DFT results

Mo$_{2}$Ni$_{3}$Si [Amm2, orthorhombic] / r2SCAN meta-GGA / formation energy -0.26 eV per atom
FKSeZn [P6$_{3}$mc, hexagonal] / r2SCAN meta-GGA / formation energy -1.89 eV per atom
Cu$_{6}$GeSi [P4/mmm, tetragonal] / r2SCAN meta-GGA / formation energy 0.00 eV per atom
GaPdSc$_{4}$ [Cm, monoclinic] / r2SCAN meta-GGA / formation energy -0.53 eV per atom
GaPt$_{3}$Zn$_{3}$ [R$\bar{3}$m, rhombohedral] / r2SCAN meta-GGA / formation energy -0.53 eV per atom
AgPdTe [P4/nmm, tetragonal] / r2SCAN meta-GGA / formation energy -0.19 eV per atom
Ca$_{2}$GePt$_{4}$Sb$_{3}$ [P$\bar{4}$m2, tetragonal] / r2SCAN meta-GGA / formation energy -0.77 eV per atom
KCrUO6(NO3) [P21/c, #14] / r2SCAN meta-GGA / formation energy -1.96 eV per atom
C$_{3}$N$_{4}$Ti$_{8}$ [C2/m, monoclinic] / r2SCAN meta-GGA / formation energy -1.50 eV per atom
Au$_{3}$Mg$_{2}$ [Fdd2, orthorhombic] / r2SCAN meta-GGA / formation energy -0.50 eV per atom
CdKSbSe$_{3}$ [P2$_{1}$/m, monoclinic] / r2SCAN+rVV10 / formation energy -0.75 eV per atom
CuNiTe [F$\bar{4}$3m, cubic] / r2SCAN meta-GGA / formation energy -0.07 eV per atom
Ga$_{9}$Sr$_{3}$Zn$_{2}$ [Immm, orthorhombic] / r2SCAN meta-GGA / formation energy -0.39 eV per atom
AgCaPt [Imma, orthorhombic] / r2SCAN meta-GGA / formation energy -0.64 eV per atom
LiPrPtSn [F-43m] / r2SCAN meta-GGA / formation energy -0.91 eV per atom
Al$_{2}$Au$_{2}$Y [P4/nmm, tetragonal] / r2SCAN meta-GGA / formation energy -0.79 eV per atom
FeMn$_{3}$ [I4/mmm, tetragonal] / r2SCAN meta-GGA / formation energy 0.06 eV per atom
As$_{2}$Cs$_{2}$Li$_{3}$Na [Pm, monoclinic] / r2SCAN+rVV10 / formation energy -0.64 eV per atom
Al$_{2}$Br$_{8}$Ge [C2/m, monoclinic] / r2SCAN+rVV10 / formation energy -1.05 eV per atom
BaGa$_{12}$Pt$_{6}$ [R$\bar{3}$m, rhombohedral] / r2SCAN meta-GGA / formation energy -0.64 eV per atom
Cu$_{2}$F$_{6}$Rb$_{3}$ [I4/mmm, tetragonal] / r2SCAN+U / formation energy -2.36 eV per atom
Cu$_{2}$La$_{2}$O$_{5}$ [P$\bar{1}$, triclinic] / r2SCAN+U / formation energy -2.45 eV per atom
Ce$_{2}$Li$_{3}$Se$_{6}$Th [C2/m, monoclinic] / r2SCAN meta-GGA / formation energy -1.84 eV per atom
Ge$_{2}$NiPd [Pmn2$_{1}$, orthorhombic] / r2SCAN meta-GGA / formation energy -0.30 eV per atom